Calculated properties

According to PBEsol, the band of the wag of AsH2 bonded to Ge (one mode per cell) at the reacting site after the step AsH3(g) → AsH2* + H* (at the two atoms of one dimer (bare Ge and bare Ge)) on otherwise H-covered Si(001)-2×1 (2.4 nm² cell) (remark: not checked against measurements; the product may have lower forms) has an IR intensity per cell from the dynamic dipole normal to the surface of 5.5 km/mol.
At the B2GP-PLYP-D3(BJ)//ωB97X-D3(BJ) level, the gas-phase dissociative ionization e⁻ + AlMe(NMe2) → Al(NMe2)⁺ + CH3 + 2 e⁻ (remark: not checked against measurements) shows a thermochemical threshold E_th(0 K) of 9.42 eV.
According to r2SCAN, the (O_C + Sn_C) complex in C (space group Fd-3m) (q = -2) (remark: such values missed their lab check) has a C 1s binding energy shift from the defect-free crystal in the initial-state approximation, for one atom 2.8 Å from the defect centre (highest value of 3 site types at this distance) of -1.69 eV, an initial-state C 1s core-level binding-energy shift relative to the perfect crystal (single atom 3.1 Å from the defect center, lower value of the 2 inequivalent sites at that distance) of -1.47 eV and a carbon 1s initial-state chemical shift in binding energy, referenced to the perfect lattice and averaged over the 2 atoms in the higher-valued of 2 distinct sets lying 3.1 Å from the centre of the defect of -1.32 eV.
At the ωB97M-V//ωB97X-D3(BJ) level, gaseous TiCl3(OSiMe3) (name: trichloro(trimethylsiloxo)titanium) shows a Ti(3d) character of the attached electron's orbital at the anion's equilibrium geometry of 73 %, a Cl(3p) character of the attached electron's orbital at the anion's equilibrium geometry of 16 %, an excess-electron orbital weight outside the occupied free-atom shells (relaxed anion) of 9 % and an excess-electron orbital RMS radius (optimised anion) of 1.3 Å.
At the transition-state theory on r2SCAN+rVV10 (no better than guessing on published processes) level, the initial uptake of tricarbonyl(cycloheptatriene)molybdenum after the inhibitor butanethiol (100 Pa; a full layer wherever it stays) on bare TiN(100) versus amorphous SiO2 with 4.1 OH per nm² (precursor at 10 Pa) (remark: this method missed its lab check on sticking probabilities; first steps on ideal surfaces, not a film's selectivity; one patch of a glass that a learned potential made; the limits are for a further step that takes 1 s or no time; the slab has a lower form; this approach missed its lab check on selectivity; uptake on SiO2 may be too low; uptake on TiN(100) may be too low) shows a lower limit of log10 of the uptake rate on TiN(100) over that on SiO2 at 250 °C of -47.5, a lower limit of log10 of the uptake rate on TiN(100) over that on SiO2 at 350 °C of -40.2, an upper estimate of the log10 relative uptake rate, TiN (100) versus SiO2, at 250 °C of -44.8 and an upper estimate of the log10 relative uptake rate, TiN (100) versus SiO2, at 350 °C of -35.8.
According to PBE0-D3(BJ), gaseous Sc(EtCp)3 has a magnitude of the dipole moment of 0.89 D, a highest occupied molecular orbital eigenvalue, ε_HOMO of -5.18 eV, a calculated HOMO-LUMO energy gap of 3.85 eV, an E_ZPVE of 1108.1 kJ/mol, a standard molar entropy S°_m(298 K) of 650 J/(mol K) and a harmonic wavenumber of the most intense infrared absorption of 801 1/cm.
At the r2SCAN+rVV10 level, Ir on Pt's site beside a vacancy of S in free-standing monolayer 1T-PtS2 (remark: not checked against measurements) shows a complex binding energy for neutral pair from neutral constituents (energy cost of separating the pair) of 0.22 eV.
According to ωB97M-V/C-PCM//B3LYP-D4, the aqueous oxidation of the Si-Sn bond of SiH3-SnH3 (a cluster model of SiGeSn) by HO2⁻ (3 further explicit waters, etchant at 1 mol/L, multistep oxidation) (remark: this method missed its lab check; the change with temperature is unreliable) has a log10(k_Eyring/s⁻¹) per bond at 80 °C with 1 mol/L etchant of 7.1.
At the B2GP-PLYP-D3(BJ)//ωB97X-D3(BJ) level, the gas-phase dissociative ionization e⁻ + MoO2(OMe) → MoO(OMe)⁺ + O + 2 e⁻ (remark: not checked against measurements) shows a thermochemical threshold E_th(0 K) of 14.11 eV.
According to r2SCAN+rVV10//rev-vdW-DF2, the reaction CH3CCH2* → CH3CCH* + H* on Al-terminated Al3Ti(110) (remark: not checked against measurements) has a ΔE_rxn (species adsorbed separately) of -0.21 eV.
At the HSE06 on r2SCAN+rVV10 geometries level, layered hexagonal (held flat) AlN with Sc on 8.33% of the cation sites (clamped to the wurtzite phase's (0001) plane at +1% biaxial strain, one quasi-random Al44Sc4N48 cell) (remark: not checked against measurements) shows an energy difference from the wurtzite film, E − E_film(wurtzite) of 301.8 meV per formula unit.
According to CCSD(T)//ωB97X-D3(BJ), the gas-phase dissociative ionization e⁻ + SiH2(NMe3) → SiH(NMe3)⁺ + H + 2 e⁻ (remark: not checked against measurements) has a thermochemical threshold E_th(0 K) of 9.24 eV.
According to r2SCAN, an O atom (bonded to 2 In and 2 Zn; 3.02 Å from the defect) at an O vacancy holding one H (charge +1; as H on metal; the missing O was bonded to 2 In, 1 Ga and 1 Zn; nearest metals Ga at 2.0 Å, In at 2.0 Å, In at 2.5 Å, Zn at 2.8 Å and Zn at 3.5 Å) in low-density non-crystalline InGaZnO4 (mass density 4.75 g/cm³) (remark: such values missed their lab check; a learned potential made the glass) has an electric quadrupole coupling constant C_Q of the O-17 nucleus of -2.09 MHz and an asymmetry parameter η of the electric field gradient tensor of 0.53.
At the ωB97M-V//ωB97X-D3(BJ) level, the splitting of a free ScOCl molecule into neutral ScCl and O fragments (remark: not checked against measurements; a ground state's spin is unsure; spin-contaminated) shows an energy required to break the bond at T = 0 K of 6.90 eV.
According to r2SCAN with HSE06 band edges, the point defect Ar_i in monoclinic HfO2 (space group P21/c) (remark: the carriers may be the host's own; a lower state may be missing) has a zero-phonon line (ZPL) for electron capture at q = +2 of 3.96 eV, a lattice reorganization energy λ (e⁻ capture, initial q = +2) of 3.37 eV, a mean phonon energy E_ph for capture of an electron by the +2 charge state of 53 meV, a lower bound on the HR factor for electron capture at charge +2 of 63.8 and a classical barrier for nonradiative electron capture in the +2 charge state of 0.03 eV.
At the r2SCAN on r2SCAN+rVV10 geometries level, a Hf atom (in C6H18HfN3; bonded to 3 N, and to O and 2 Ru of the surface) of the adsorbed product of the step Hf(NMe2)4 → Hf(NMe2)3* + NMe2* on Ru(0001)-(2×2) with 0.25 ML of O in hcp sites (at a coverage of 0.99/nm²) (remark: the product may have lower forms) shows an initial-state Bader charge of Hf (no core hole) of 2.26 e, a Hf Bader charge (core-hole state, incl. hole charge) of 2.12 e and a core-hole-induced increase in the adsorbate's Bader electron count (overestimates CT) of 0.91.
According to HSE06, Pt-substitutional Rh in freestanding ML 1T-PtSe2 (remark: a hybrid suits the metal reservoir poorly; not checked against measurements) has a formation energy when neutral (from fcc Rh and fcc Pt) of 0.54 eV.
According to r2SCAN on r2SCAN+rVV10 geometries, an F atom (bonded to N of the surface; accepting an H bond from O) of reacted F2 (split into HF (with H from the slab, with no bond to the surface) and F (on N)) on β-Si3N4(0001) slab terminated by 6.0 OH and 6.0 NH per square nanometer of surface (at a coverage of 0.67/nm²) (remark: the surface is metastable, as it has a lower form; other products may be lower) has an initial-state Bader charge of F (no core hole) of -0.41 e.
According to transition-state theory on CCSD(T)//PBE0-D3(BJ), the gas-phase reaction SiH2(NHtBu)2 + HF → SiH2F(NHtBu) + tBuNH2 (remark: not checked against measurements; the barrier from the reactants' complex may be much higher) has a log10 of the rate per molecule in s⁻¹ at a co-reactant partial pressure of 100 Pa and 200 °C of 0.8, a log10 of the rate per molecule in s⁻¹ at a co-reactant partial pressure of 100 Pa and 300 °C of 1.1 and a log10 of the rate per molecule in s⁻¹ at a co-reactant partial pressure of 100 Pa and 400 °C of 1.2.
According to PBE0-D3(BJ)/SMD//B3LYP-D4, aqueous Ge-O scission with H2SO4 as the etching species (Ge(OH)3-OSiH3 cluster for SiGe oxide) (3 additional explicit water molecules, 1 M preassociated etchant, alternative associative pathway, not the lowest path found) (remark: this method missed its lab check; rough, as a constrained structure stands in for a saddle) has an effective activation Gibbs energy at 25 °C (maximum rise above the lowest preceding minimum, reactants included) of 40.9 kJ/mol.
At the r2SCAN level, interfacial Al in the Rh(111)/N-TiN(111) coincidence interface (N-terminated TiN) (lowest-energy site, one solute atom per 1.00 nm², 16:13 surface unit cell match, twist angle 13.9°, TiN strain -0.4% and -0.4%) (remark: an idealized interface, with no sites tried inside the TiN) shows a solute-to-nearest-Rh distance for the Al solute of 2.63 Å, a Q_Bader(Al solute) of 2.15 e, a local magnetic moment of the Al solute from Hirshfeld analysis of 0.00 μ_B and a V_Vor(Al solute) of 13.5 Å^3.
According to r2SCAN+rVV10 on rescaled rev-vdW-DF2 geometries, atomic H on the Si-terminated C54-TiSi2(111) surface (axes a < b < c, 1.5 H atoms/nm², most stable site) (remark: the same calculation in rev-vdW-DF2 missed its lab check on pure metals; the clean surface is partly reconstructed) has a dissociative adsorption energy of gaseous H2 per H atom (negative for exothermic adsorption) of -0.32 eV.
At the HSE06-D3(BJ)//r2SCAN+rVV10 level, the etch step (*Ge)GeF3 + HF(g) + H2O(g) → *GeH + GeF4(g) + H2O(g) (HF breaking the last Ge-Ge back bond, with H2O as the proton's relay; once the site has reacted with 2 HF) on Ge(100)-(2×1), with one H on each dimer atom (1.28 nm² cell) (remark: not checked against measurements; may include the relief of strain in an etched pit) shows an overall reaction energy (isolated reactants to isolated products) of 0.54 eV, a final-state energy relative to the separated reactants (products still adsorbed) of 0.31 eV and a combined desorption energy of the two volatile products of 0.22 eV.
At the r2SCAN level, a Zn atom (neighbours O at 1.93, 1.93 and 2.03 Å; H at 1.60 Å; nearest metal Zn at 2.62 Å; 1.6 Å from the defect) at an O vacancy holding one H (charge +1; as H on metal; the missing O was bonded to 2 In and 2 Zn; nearest metals Zn at 1.8 Å, Zn at 2.3 Å, In at 2.5 Å, In at 2.6 Å and Zn at 2.8 Å) in amorphous In-Zn oxide (In:Zn = 1:3) (remark: not checked against measurements; a learned potential made the glass; without the cell's charged background, about 0.2 eV higher per unit of positive charge; with the core hole its sign may differ) shows an initial-state zinc 1s core-electron binding energy minus its mean value in the film without defects of 0.77 eV and a ΔE_B(Zn 1s, initial state) with respect to the same site in the defect-free cell of 0.75 eV.